We ran r²SCAN on a (100)-oriented surface of monoclinic Ca2P2S6 (P21/c) (top layer S, then S and Ca, from the bulk band edges) and found that its ionization energy is 6.3 eV.
When a (11-1)-oriented surface of monoclinic Cu2ZnSiSe3S (Cm) (top layer a half-occupied layer of Zn, then Se, from the bulk band edges) is calculated with HSE06, the ionization energy is 5.4 eV.